Calculations on NiCuZnAl (space group P4mm) with DFT-PBEsol yield a volume of 12 Å³/atom.